Computed values

With transition-state theory on ωB97M-V//r2SCAN+rVV10, we obtain for the reaction [C2F3O2]* + MoO2Cl2 → Cl* + [C2F3O2]MoO2Cl at a full inhibitor layer of CF3COOH (bound by CF3COOH + OH* → C2O2F3* + H2O; 3.4 per nm²), less one molecule per cell, on amorphous SiO2 with 4.1 OH/nm² (surface cell area 1.45 nm², p = 10 Pa) (remark: not checked against measurements; an unconfirmed saddle; one patch of a glass that a learned potential made; the slab has a lower form; with estimated vibrations) a log k (base 10, k in s⁻¹) for the surface reaction from the adsorbed state at 400 °C of 0.5.
With transition-state theory on rev-vdW-DF2//r2SCAN+rVV10, we obtain for the reaction [C4H9S]* + TiCl4 → Cl* + [C4H9S]TiCl3* at a full inhibitor layer of butanethiol (bound by BuSH → C4H9S* + ½ H2; 5.6 per nm²) on bare TiN(100) (1.78 nm² cell, gas at 10 Pa) (remark: not checked against measurements; a higher saddle may lie on the way; from a constrained structure, not a true saddle; the reference layer relaxed to a lower form; the top may be a constrained point on the way into the layer; with estimated vibrations) a log k (base 10, k in s⁻¹) for the surface reaction from the adsorbed state at 250 °C of -16.7.
With transition-state theory on rev-vdW-DF2//r2SCAN+rVV10, we obtain for the reaction [C5H7O2]* + Mo(NMe2)4 → NMe2* + [C5H7O2]Mo(NMe2)3 (Mo(NMe2)4 = tetrakis(dimethylamido)molybdenum) at a full inhibitor layer of acetylacetone (enol) (bound by Hacac + NH2* → C5H7O2* + NH3; 3.4 per nm²), less one molecule per cell, on a-Si3N4 with 4.3 NH2/nm² and 4.3 NH/nm² (surface cell area 1.16 nm², p = 10 Pa) (remark: not checked against measurements; from a constrained structure, not a true saddle; its edge-sharing tetrahedra may be unusually reactive; one patch of a glass that a learned potential made; the slab has a lower form; with estimated vibrations) a log k (base 10, k in s⁻¹) for the surface reaction from the adsorbed state at 250 °C of -27.1.
Calculations on the reaction [C5H4N]* + Hf(OtBu)4 → OtBu* + [C5H4N]Hf(OtBu)3* (Hf(OtBu)4 = tetrakis(tert-butoxo)hafnium) at a full inhibitor layer of pyridine (bound by pyridine → C5H4N* + ½ H2; 4.7 per nm²) on clean Cu(111) (surface cell area 1.48 nm², p = 10 Pa) with transition-state theory on optB88-vdW//r2SCAN+rVV10 (remark: not checked against measurements; a surface atom is drawn up, over an unknown barrier; from a constrained structure, not a true saddle; with estimated vibrations) yield a log k (base 10, k in s⁻¹) for the surface reaction from the adsorbed state at 250 °C of -29.8.
With transition-state theory on rev-vdW-DF2//r2SCAN+rVV10, we obtain for the reaction BuNH2 → C4H10N* + H* (by N-H scission; BuNH2 = butylamine) on amorphous Al2O3 with 7.2 OH per nm² (1.11 nm² cell, gas at 10 Pa) (remark: this method missed its lab check on sticking probabilities; one patch of a glass that a learned potential made; the slab has a lower form; with estimated vibrations) a log k (base 10, k in s⁻¹) for the surface reaction from the adsorbed state at 250 °C of 1.1.
With transition-state theory on optB88-vdW//r2SCAN+rVV10, we obtain for the reaction [C2H3O2]* + Hf(NMe2)4 → NMe2* + [C2H3O2]Hf(NMe2)3* (Hf(NMe2)4 = tetrakis(dimethylamido)hafnium) at a full inhibitor layer of acetic acid (bound by AcOH → C2H3O2* + ½ H2; 7.4 per nm²), less one molecule per cell, on clean W(110) (surface cell area 1.48 nm², p = 10 Pa) (remark: not checked against measurements; from a constrained structure, not a true saddle; with estimated vibrations) a log k (base 10, k in s⁻¹) for the surface reaction from the adsorbed state at 250 °C of -42.2.
Calculations on the reaction AlMe3 → AlMe2* + Me* (AlMe3 = trimethylaluminium) on clean Mo(110) (surface cell area 1.12 nm², p = 10 Pa) with transition-state theory on rev-vdW-DF2//r2SCAN+rVV10 (remark: this method missed its lab check on sticking probabilities; a lower path may exist; a lower, reacted state exists) yield a log k (base 10, k in s⁻¹) for the surface reaction from the adsorbed state at 250 °C of 12.8.
With transition-state theory on rev-vdW-DF2//r2SCAN+rVV10, we obtain for the reaction HfCp2Cl2 → Hf(C5H5)2Cl* + Cl* (HfCp2Cl2 = dichlorobis(cyclopentadienyl)hafnium) at a full inhibitor layer of (dimethylamino)trimethylsilane (bound by SiMe3(NMe2) → SiC5H14N* + ½ H2; 1.9 per nm²) on clean Ru(0001) (surface cell area 1.57 nm², p = 10 Pa) (remark: not checked against measurements; an unconfirmed saddle; the inhibitors move aside, over an unknown barrier; with estimated vibrations) a log k (base 10, k in s⁻¹) for the surface reaction from the adsorbed state at 250 °C of 5.4.
With transition-state theory on HSE06-D3(BJ)//r2SCAN+rVV10, we obtain for the reaction O-H* + Ru(tmm)(CO)3 → O-Ru(CO)3(tmm·H)* (Ru(tmm)(CO)3 = tricarbonyl(trimethylenemethane)ruthenium) at a full inhibitor layer of butylphosphonic acid (bound by BuPO3H2 + OH* → PC4H10O3* + H2O; 4.5 per nm²), less one molecule per cell, on hydroxylated monoclinic ZrO2(-111), with 4.5 bridging OH per nm² (1.33 nm² cell, gas at 10 Pa) (remark: not checked against measurements; a higher saddle may lie on the way; from a constrained structure, not a true saddle; the reference layer relaxed to a lower form; the true top may be higher; with estimated vibrations) a log k (base 10, k in s⁻¹) for the surface reaction from the adsorbed state at 250 °C of -18.7.
Calculations on the reaction N-H* + Ru(chd)(CO)3 → N-Ru(CO)3(chd·H)* (with further changes of bonds; Ru(chd)(CO)3 = tricarbonyl(1,3-cyclohexadiene)ruthenium) on AlN(0001) slab in which three of every four top aluminum atoms carry NH2 and the fourth carries NH3 (surface cell area 1.00 nm², p = 10 Pa) with transition-state theory on rev-vdW-DF2//r2SCAN+rVV10 (remark: this method missed its lab check on sticking probabilities; the polar slab has an unscreened field; with estimated vibrations) yield a log k (base 10, k in s⁻¹) for the surface reaction from the adsorbed state at 250 °C of -10.9.
Calculations on the reaction O-[C3H9Si]* + Hf(MeCp)2Me2 → O-Hf(MeCp)2Me* + [C3H9Si]Me (Hf(MeCp)2Me2 = dimethylbis(methylcyclopentadienyl)hafnium) at a full inhibitor layer of (dimethylamino)trimethylsilane (bound by SiMe3(NMe2) + H* → SiC3H9* + C2H7N; 2.5 per nm²) on amorphous HfO2 with 6.7 OH per nm² (1.19 nm² cell, gas at 10 Pa) with transition-state theory on optB88-vdW//r2SCAN+rVV10 (remark: not checked against measurements; from a constrained structure, not a true saddle; one patch of a glass that a learned potential made; with estimated vibrations) yield a log k (base 10, k in s⁻¹) for the surface reaction from the adsorbed state at 250 °C of -24.7.
With transition-state theory on optB88-vdW//r2SCAN+rVV10, we obtain for the reaction Si-H* + Mo(MeCp)(CO)2(NO) → Si-Mo(CO)2(NO)* + MeCpH (Mo(MeCp)(CO)2(NO) = dicarbonyl(methylcyclopentadienyl)(nitrosyl)molybdenum) on Si(100)-(2×1), with one H on each dimer atom (1.18 nm² cell, gas at 10 Pa) (remark: r2SCAN+rVV10 missed its lab check on sticking probabilities; with estimated vibrations) a log k (base 10, k in s⁻¹) for the surface reaction from the adsorbed state at 250 °C of -7.1.
With transition-state theory on optB88-vdW//r2SCAN+rVV10, we obtain for the reaction Hf(NMe2)4 → Hf(NMe2)3* + NMe2* (Hf(NMe2)4 = tetrakis(dimethylamido)hafnium) on amorphous InGaZnO4 with 6.9 OH per nm² (1.16 nm² cell, gas at 10 Pa) (remark: r2SCAN+rVV10 missed its lab check on sticking probabilities; a lower, reacted state exists; crowded by its periodic images; one patch of a glass that a learned potential made; the saddle may be that of another motion; the slab has a lower form; with estimated vibrations) a log k (base 10, k in s⁻¹) for the surface reaction from the adsorbed state at 250 °C of 3.8.
With transition-state theory on HSE06-D3(BJ)//r2SCAN+rVV10, we obtain for the reaction Ge-H* + Si2H6 → Ge-SiH2(SiH3)* + H2 on Si0.5Ge0.5(100)-(2×1), with one H on each dimer atom (1.22 nm² cell, gas at 10 Pa) (remark: r2SCAN+rVV10 missed its lab check on sticking probabilities; one random arrangement of the alloy) a log k (base 10, k in s⁻¹) for the surface reaction from the adsorbed state at 250 °C of -6.4.